Simulation summary

Compound & Space group & Method & Remark & Magnetization M [Bohr magnetons per atom] \\
\hline
MgAl$_2$SiN$_4$ & Pmn2$_1$ & r2SCAN & - & 0.00 \\
PtGa$_2$Te$_4$ & P-3m1 & HSE06+D3 & - & 0.00 \\
ScIrSb & F-43m & r2SCAN+rVV10 & - & 0.00 \\
Ta$_5$W$_4$B$_2$ & Pmmn & r2SCAN & - & 0.00 \\
ordered K$_{0.75}$Li$_{0.25}$Si & P2$_1$/c & r2SCAN & - & 0.00 \\
T2-W$_5$SiB$_2$ & - & r2SCAN & - & 0.00 \\
layered perovskite BaLa$_2$In$_2$O$_7$ & - & r2SCAN & - & 0.00 \\
monoclinic nickel diphosphide & - & r2SCAN & - & 0.00 \\
TiVTc$_2$ & P4/mmm & r2SCAN & - & 0.00 \\
aluminum(I) oxide & Fm-3m & r2SCAN & - & 0.34 \\
OsIr$_7$Al$_8$ & Pm-3m & r2SCAN & - & 0.00 \\
Cu2Ti3Nb2O12 & P-1 & HSE06 & - & 0.00 \\
ZrMnFe$_4$ & F-43m & r2SCAN & - & 2.01 \\
Ho$_2$HfO$_2$N$_2$ & Pbam & r2SCAN & 4f moments left out & 0.00 \\
NaIn$_5$Te$_8$ & I-4m2 & r2SCAN+rVV10 & - & 0.00 \\
TiTaNbO$_4$N$_2$ & P-1 & r2SCAN & - & 0.00 \\
Bi$_2$MgO$_4$ & P4$_2$/mbc & r2SCAN & - & 0.00 \\
Sc2Hf5N8 & I4/mmm & PBEsol & - & 0.00 \\
beta-beryllium chloride & - & r2SCAN+rVV10 & - & 0.00 \\
Cd$_2$SnP$_2$Se & I-4m2 & r2SCAN & - & 0.00 \\
HfTi3N5 & C2/m & r2SCAN & - & 0.00 \\
NaPtGa$_2$Al$_4$ & P4/mmm & r2SCAN & - & 0.00 \\
Cs$_2$TlCuSiTe$_4$ & P2$_1$2$_1$2$_1$ & HSE06 & - & 0.00 \\
molybdenum trioxide & P6$_3$/m & r2SCAN+U & - & 0.00 \\
LaCo$_2$B$_2$ & I4/mmm & revTPSS & - & 0.00 \\
Sc$_2$InSe$_4$ & Cmcm & r2SCAN & - & 0.00 \\
Rb$_2$NaTlZn$_6$O$_8$ & P2$_1$ & r2SCAN & - & 0.00 \\
LiCaN & Pca2$_1$ & r2SCAN & - & 0.00 \\
Sc4GaS3 & I4/mmm & r2SCAN & - & 0.00 \\
sodium orthoniobate & C2/m & r2SCAN+rVV10 & - & 0.00 \\
ZnSi$_2$Se & R3m & r2SCAN & - & 0.00 \\
ScBeZn & P-6m2 & r2SCAN & - & 0.00 \\